Simulation summary

r2SCAN run on amorphous indium-gallium oxide (1:5 In:Ga), Ga atom (neighbours O at 1.87, 1.90, 2.00 and 2.12 Å; H at 1.57 Å; nearest metal Ga at 3.00 Å; 1.57 Å from the defect) at interstitial H (charge -1; as H on metal; nearest metals Ga at 1.6 Å, Ga at 2.3 Å, Ga at 2.4 Å, Ga at 2.8 Å and Ga at 3.0 Å) (remark: such values missed their lab check; a learned potential made the glass; usually not the lowest form at this charge) finished: ⁷¹Ga QCC (C_Q) = -27.4 MHz, ηQ = 0.38
LAK on r2SCAN geometries run on amorphous gallium-zinc oxide (2:1 Ga:Zn), Ga atom (neighbours O at 1.95, 1.95, 1.96 and 1.99 Å; H at 1.69 Å; nearest metal Ga at 2.67 Å; 1.69 Å from the defect) at an O vacancy with one H 2.0 Å away (charge -1; as H on metal; the missing O was bonded to 2 Ga and 2 Zn; the metals nearest to the vacant site are Ga at 1.5 Å, Zn at 1.6 Å, Ga at 2.0 Å, Zn at 2.7 Å and Zn at 2.8 Å) (remark: such values missed their lab check; a learned potential made the glass; metals trap two of the electrons) finished: ⁷¹Ga QCC (C_Q) = 17.7 MHz, ηQ = 0.46
HSE06 on r2SCAN geometries run on amorphous Ga-Zn oxide (Ga:Zn = 1:1), Ga atom (bonded to 4 O; 3.37 Å from the defect) at interstitial H (charge +1; as a hydroxyl; nearest metals Ga at 2.3 Å, Ga at 2.3 Å, Zn at 2.4 Å, Ga at 2.7 Å and Zn at 3.0 Å) (remark: such values missed their lab check; a learned potential made the glass; includes a lasting rearrangement of the glass) finished: ⁷¹Ga QCC (C_Q) = 19.1 MHz
HSE06 on r2SCAN geometries run on amorphous In-Ga-Zn oxide (In:Ga:Zn = 1:4:1), Ga atom (bonded to 5 O; to 4 O without the defect; 3.35 Å from the defect) at interstitial H (charge -1; as H on metal; nearest metals In at 1.8 Å, Ga at 2.2 Å, Ga at 2.5 Å, Ga at 2.7 Å and In at 2.8 Å) (remark: such values missed their lab check; a learned potential made the glass; usually not the lowest form at this charge; includes a lasting rearrangement of the glass) finished: ⁷¹Ga QCC (C_Q) = 16.3 MHz